First-principles data

## monoclinic Al11La3 [No. 12], V_Al^{×} defect (10-fold site), 28 atoms per supercell
PBE results
electronic density of states near the Fermi level (within about 0.4 eV): 0.370 states/eV per atom

## Ti4Si3Ge [P2/m], neutral Ti vacancy (site 2 of 5), 32-atom cell
rev-vdW-DF2 results
electronic density of states near the Fermi level (within about 0.4 eV): 0.655 states/eV per atom

## tetragonal Br2Cu3O4Sr2 [No. 139], N_O defect, 25% N-doped
PBEsol results
remark: doubtful
electronic density of states near the Fermi level (within about 0.4 eV): 0.386 states/eV per atom
net spin magnetic moment per cell: 0.002 μB
highest spin moment of any atom: 0.000 μB

## tetragonal C2NbTi [No. 123]
revPBE results
electronic density of states near the Fermi level (within about 0.4 eV): 0.313 states/eV per atom